{"compound": "CaCd2P2", "space_group": "P-3m1, trigonal", "system": "+2% (0001) biaxial strain", "method": "GLLB-SC", "CBM effective mass [m_e]": 0.21}
{"compound": "BaPbZr2O6", "space_group": "Pmm2, orthorhombic", "method": "DFT-PBE", "remark": "doubtful", "directionally averaged hole effective mass (harmonic mean) [m_e]": 1.711}
{"compound": "BaSrTi2O6", "space_group": "P4/mmm, tetragonal", "system": "strained +2.25% in shear between [110] and [001]", "method": "rigid-ion Morse (force field)", "energy relative to the unstrained structure [meV per atom]": 2.489, "shear stress [GPa]": 2.847}
{"compound": "AgIO3", "space_group": "P63, hexagonal", "method": "HSE06@PBE", "computed E_g^dir [eV]": 3.560, "experiment": "AgIO3 (Pca21): band gap 3.4 eV (approximate value)"}
{"compound": "LiMnZrF7", "space_group": "Cmcm, orthorhombic", "method": "PBE+U", "largest atomic spin magnetic moment [Bohr magnetons]": 4.690}
{"compound": "InLi3O2", "space_group": "Cmme", "method": "SCAN", "density of states N(E) averaged over approximately E_F ± 0.4 eV [states/eV per atom]": 0.147}
{"compound": "H2SeO4", "space_group": "P212121, orthorhombic", "method": "HSE06@PBE", "computed energy band gap [eV]": 5.67}
{"compound": "ZrSi4C5", "space_group": "Imm2, orthorhombic", "method": "GFN1-xTB (tight binding)", "volume per atom [Å3/atom]": 12.2}
{"compound": "W2O3S3", "space_group": "Cmm2", "system": "+0.5% uniaxial strain along [010]", "method": "PBE+D3(BJ)", "energy relative to the unstrained structure [meV per atom]": 0.049, "σ (uniaxial, tension positive) [GPa]": 0.178}
{"compound": "WMoS4", "space_group": "P-6m2, hexagonal", "system": "+2% [11-20] uniaxial strain, lateral dimensions fixed", "method": "PBE+D3(BJ)", "directionally averaged hole effective mass (harmonic mean) [m_e]": 0.643, "energy relative to the unstrained structure [meV per atom]": 4.751, "σ (uniaxial, tension positive) [GPa]": 4.491}
{"compound": "AlNbO4", "space_group": "Pnc2, orthorhombic", "system": "-2.25% biaxial strain parallel to (100), zero out-of-plane strain", "method": "HSE03", "computed energy band gap [eV]": 4.41}
{"compound": "Ba2ZrPbO6", "space_group": "I4/m, tetragonal", "system": "+0.8% (001) biaxial strain", "method": "MACE-MPA-0 (machine-learned potential)", "volume per atom [Å3/atom]": 16.0}